DFT results

Formula; Symmetry; Case; Functional; Remark; Result
orthorhombic titanium(III) oxide (Ti2O3); No. 71; (130) facet, on: cation; r2SCAN+U; with the H2O split; "adsorption energy of H2O on a metal or metalloid ion -0.95 eV; adsorption energy of H2O on a metal or metalloid ion less that of NH3 0.09 eV"
LiNb14O15; Pmmm; -; r²SCAN; -; energy of formation -2.21 eV per atom
tetragonal ordered Ga0.5Al0.5N; No. 115; (100) facet; r²SCAN; -; surface energy 2.25 J/m²
cubic zirconium monoarsenide (ZrAs); No. 225; -; r²SCAN; -; energy of formation -1.27 eV per atom
Ta2W4PdAu; Pmma; (001) surface; r²SCAN; on (001), next to Au and Pd; energy of H2O's fragments side by side in r2SCAN 0.16 eV
orthorhombic NaInH4; No. 63; -; r²SCAN; -; "density 2.63 g/cm³; energy above competing phases 73 meV/atom; cohesive energy 2.17 eV/atom"
AcRuGe; P4/nmm; -; r²SCAN; -; "density 9.22 g/cm³; cohesive energy 5.22 eV/atom; states at Fermi level 0.723 per eV per atom"
LiCo3B2; P6/mmm; -; r²SCAN; -; bulk modulus 175 GPa
Y2MgNiO6; P21/c; -; r²SCAN; -; bulk modulus 181 GPa
monoclinic Nd3CuO6; No. 12; -; r²SCAN; -; bulk modulus 131 GPa
cubic Ni4Si7P; No. 215; H interstitial (H_i); r²SCAN; -; "binding energy of one added H atom -1.26 eV; volume that one added H atom takes up 4.3 Å³; change of the cell's net moment with one H atom added 0.00 μB"
Ti7SnB12Sb; P3m1; -; r²SCAN; -; "density 5.18 g/cm³; cohesive energy 6.33 eV/atom; states at Fermi level 0.238 per eV per atom"
triclinic Rb2HgBe15NiHf16Te16; No. 1; -; r2SCAN+rVV10; -; volume 23.4 Å³ per atom
trigonal Bi2RuSbO6(SeO4)2; No. 163; -; r2SCAN+rVV10; -; net moment 0.00 μB per atom
Bi2Hg3OF10; P1; -; G0W0 from r2SCAN (with r2SCAN's spin-orbit coupling added); -; "calculated least direct gap by G0W0 with spin-orbit coupling 4.93 eV; calculated excess of the least direct gap over the band gap by G0W0 with spin-orbit coupling 0.05 eV"
orthorhombic BiAlO3; No. 26; -; r²SCAN; -; volume 11.7 Å³ per atom
monoclinic Li6BiTaO8; No. 3; -; HSE; -; "density 5.94 g/cm³; energy above competing phases 16 meV/atom"
cubic MgIr; No. 221; -; r2SCAN+rVV10; -; "shear modulus 72 GPa; Young's modulus 188 GPa"
rhombohedral CsLa2ThSb2Te2; No. 166; -; r2SCAN+rVV10; -; net moment 0.00 μB per atom
orthorhombic W3BeB3; No. 63; -; r²SCAN; -; "density 14.12 g/cm³; energy above competing phases 12 meV/atom; cohesive energy 6.97 eV/atom; states at Fermi level 0.29 per eV per atom"
monoclinic InGa2Te3; No. 12; (001) facet; r2SCAN+rVV10; -; ionization potential 5.30 eV
BaCu2SiS4; I-42m; -; r²SCAN; -; "density 4.20 g/cm³; energy above competing phases 59 meV/atom; cohesive energy 4.33 eV/atom"
LaCrTeO6; P-31c; (10-12) surface; r²SCAN; -; ionization potential 4.80 eV
monoclinic NbMo2O8; No. 11; -; r2SCAN+rVV10; -; "density 4.79 g/cm³; energy above competing phases 24 meV/atom; cohesive energy 6.13 eV/atom"
monoclinic CuVO3; No. 15; (110) facet, on: cation; r2SCAN+U; -; "adsorption energy of CO on a metal or metalloid ion -0.99 eV; adsorption energy of H2O on a metal or metalloid ion -0.73 eV; adsorption energy of CO on a metal or metalloid ion less that of H2O -0.26 eV"
hexagonal CsTa2WSi6N12; No. 189; -; r²SCAN; -; calculated band gap 0.00 eV
tetragonal TaRe2; No. 139; -; r²SCAN; -; volume 15.8 Å³ per atom
rhombohedral ordered In0.5Al0.5BO3; No. 155; -; r²SCAN; -; calculated band gap 4.38 eV
orthorhombic CsBa2LaGe4; No. 59; -; r²SCAN; -; "shear modulus 17 GPa; Young's modulus 42 GPa"
hexagonal Hg7Si12O24; No. 191; -; HSE; -; energy of formation -2.42 eV per atom
KBa6SrBi3Te3; R3; -; r2SCAN+rVV10; -; bulk modulus 27 GPa
monoclinic LiYS2; No. 12; -; r2SCAN+rVV10; -; net moment 0.00 μB per atom